DFT results

| Crystal | Space group | Method | Formation energy [eV/atom] | lab value |
|---|---|---|---|---|
| LiPt2Zn | Fm-3m | DFT-r2SCAN | -0.64 | - |
| Mn | #217 | DFT-r2SCAN | 0.12 | Mn (β, P4332): formation enthalpy = 2 kJ/mol (298 K) |